Simulation summary

r2SCAN+rVV10 predicts that monoclinic ZrO2, space group P21/c, with Ti substituted on 6.25% of the cation sublattice (on a (001) polar-phase template at +1% epitaxial strain, in its own energetically favored orientation, one Zr30Ti2O64 quasirandom configuration) has a density of 5.741 g/cm³ and an effective polar phonon frequency of 330 cm-1. r2SCAN+rVV10 predicts that t-phase HfO2 (space group P42/nmc) (at zero stress) has a density of 10.606 g/cm³ and an effective polar phonon frequency of 146 cm-1. r2SCAN+rVV10 predicts that Sr-doped tetragonal (P42/nmc) ZrO2 with Sr on 3.12% of cation sites and compensating vacancies on 1.56% of O sites (on a (001) polar-phase template at +1% epitaxial strain, in its own energetically favored orientation, one Zr31SrO63 quasirandom configuration) (remark: the tetragonal cell is distorted, and is tetragonal only on average) has a density of 5.871 g/cm³ and an effective polar phonon frequency of 174 cm-1. GGA-PBEsol gives nickel atoms randomly occupying silicon lattice sites in orthorhombic dinickel silicide (Pnma, No. 62) (concentration 19% on the silicon sublattice, 6.2 per 100 sites overall) a density of 7.95 g/cm³ and a volume change from the perfect crystal with as many sites (uncertain by 0.5 points or more) of -0.6 %. rev-vdW-DF2 gives solid Mo(C5H4tBu)2H2 (molecular crystal, space group P-1, 2 formula units per primitive cell) a density of 1.432 g/cm³. r2SCAN+rVV10 predicts that the P21/c monoclinic phase of HfO2 with La dopants on 6.25% of cation sites and Ta co-dopants on 6.25% (on a (001) polar-phase template at -2% epitaxial strain, in its own energetically favored orientation, one Hf28La2Ta2O64 quasirandom configuration) has a density of 10.166 g/cm³ and an effective polar phonon frequency of 339 cm-1. r2SCAN+rVV10 predicts that polar orthorhombic (Pca21) HfO2 with Y on 12.5% of the cation sites and compensating vacancies on 3.12% of the O sites, with the dopants filling adjacent cation planes in turn, normal to the polar phase's c axis (stress-free, Hf28Y4O62 cell) (remark: a more distorted form of the stress-free polar phase is lower) has a density of 9.746 g/cm³ and an effective polar phonon frequency of 299 cm-1. r2SCAN+rVV10 gives La-doped, O-deficient Pca2_1 ZrO2 with La on 6.25% of cation sites and O vacancies on 1.56% (charge-compensating) plus 3.12% (uncompensated) of the O sites (fully relaxed, single Zr30La2O61 SQS) a density of 6.022 g/cm³. r2SCAN+rVV10 predicts that wurtzite GaN doped with 16.7% Y on the cation sites ((0001) film, 0% biaxial strain, one Ga40Y8N48 SQS) has a density of 5.890 g/cm³, an effective polar phonon frequency (perpendicular to c) of 517 cm-1 and an effective polar phonon frequency (along c) of 462 cm-1. r2SCAN+rVV10 gives wurtzite AlN with Sc on 41.7% of the cation sites (stress-free, one quasi-random Al28Sc20N48 cell) a density of 3.414 g/cm³, an effective polar phonon frequency (perpendicular to c) of 603 cm-1 and an effective polar phonon frequency (along c) of 467 cm-1. r2SCAN+rVV10 predicts that gadolinium-doped ZrO2, monoclinic P21/c polymorph, 12.5% cation-site substitution, 3.12% of O sites vacant as compensation (fully relaxed, single Zr28Gd4O62 SQS) has a density of 6.041 g/cm³ and an effective polar phonon frequency of 334 cm-1. r2SCAN+rVV10 gives non-crystalline SiO2 (based on 5 structures with 108 atoms each) (remark: a learned potential made the glass) a density of 2.27 g/cm³. r2SCAN+rVV10 gives dual cation-doped m-ZrO2 (P21/c) with Gd on 12.5% and Ti on 6.25% of cation sites and charge-compensating vacancies on 3.12% of O sites (fully relaxed, single Zr26Gd4Ti2O62 SQS) a density of 5.985 g/cm³ and an effective polar phonon frequency of 322 cm-1. r2SCAN+rVV10 gives wurtzite-type AlN with Y substituting 8.33% of the cations in c-axis-oriented columns (relaxed lattice, Al44Y4N48 simulation cell) a density of 3.522 g/cm³, an effective polar phonon frequency (perpendicular to c) of 634 cm-1 and an effective polar phonon frequency (along c) of 576 cm-1. r2SCAN+rVV10 gives Hf0.25Zr0.75O2 in the tetragonal P42/nmc phase with 3.12% germanium substitution on the cation sublattice (fully relaxed, single Zr24Hf7GeO64 SQS) a density of 7.056 g/cm³ and an effective polar phonon frequency of 210 cm-1. GGA-PBEsol gives osmium atoms randomly occupying aluminum lattice sites in cubic OsAl (Pm-3m, No. 221) (concentration 12% on the aluminum sublattice, 6.1 per 100 sites overall) a density of 14.5 g/cm³ and a volume change from the perfect crystal with as many sites (uncertain by 0.5 points or more) of 1.1 %. r2SCAN+rVV10 gives dual cation-doped m-Hf0.5Zr0.5O2 (P21/c) with Y on 6.25% and Gd on 6.25% of cation sites and charge-compensating vacancies on 3.12% of O sites (fully relaxed, single Hf14Zr14Y2Gd2O62 SQS) a density of 7.713 g/cm³ and an effective polar phonon frequency of 336 cm-1. rev-vdW-DF2 predicts that InBr3 in the solid state (C2/m, layered, Z(primitive) = 2) (remark: the volume may be wrong, to judge by measurements) has a density of 4.676 g/cm³, a lattice constant along the unique axis of 11.729 Å and a lowest optical phonon wavenumber at Γ of 50 cm-1. GGA-PBEsol gives randomly distributed Ti vacancies in orthorhombic titanium disilicide (Cmcm, No. 63) (concentration 18% on the titanium sublattice, 6.1 per 100 sites overall) a density of 3.89 g/cm³ and a volume change from the perfect crystal with as many sites (uncertain by 0.5 points or more) of -2.7 %. r2SCAN+rVV10 gives polar orthorhombic (Pca21) ZrO2 with Zn on 3.12% of the cation sites and compensating vacancies on 1.56% of the O sites (stress-free, one quasi-random Zr31ZnO63 cell) a density of 5.970 g/cm³ and an effective polar phonon frequency of 302 cm-1. GGA-PBEsol gives hydrogen atoms randomly occupying nitrogen lattice sites in tetragonal dimolybdenum nitride (I41/amd, No. 141) (concentration 19% on the nitrogen sublattice, 6.2 per 100 sites overall) (remark: the perfect host distorts too; even the perfect host changes shape in PBEsol, so it may not keep this structure) a density of 9.69 g/cm³ and a volume change from the perfect crystal with as many sites (uncertain by 0.5 points or more) of -2.3 %. r2SCAN+rVV10 gives wurtzite Al0.75Sc0.25N:Zr with 6.25% cation-site substitution and 2.08% of cation sites vacant for charge compensation ((0001) film, -2% biaxial strain, one Al32Sc12Zr3N48 SQS) a density of 3.610 g/cm³, an effective polar phonon frequency (perpendicular to c) of 624 cm-1 and an effective polar phonon frequency (along c) of 476 cm-1. r2SCAN+rVV10 predicts that wurtzite AlN doped with 33.3% Lu on the cation sites ((0001) film, +1% biaxial strain, one Al32Lu16N48 SQS) has a density of 6.129 g/cm³, an effective polar phonon frequency (perpendicular to c) of 570 cm-1 and an effective polar phonon frequency (along c) of 465 cm-1. r2SCAN+rVV10 predicts that wurtzite GaN with Be on 4.17% of the cation sites and O on 4.17% of the anion sites (stress-free, one quasi-random Ga46Be2N46O2 cell) has a density of 6.042 g/cm³, an effective polar phonon frequency (perpendicular to c) of 529 cm-1 and an effective polar phonon frequency (along c) of 527 cm-1.